First-principles data

formula & space group & method & formation enthalpy [eV/atom] \\
\hline
orthorhombic MgInGaO$_{4}$ & No. 74 & r2SCAN & -2.2 \\
orthorhombic AgCd$_{2}$InS$_{4}$ & No. 31 & r2SCAN+rVV10 & -0.7 \\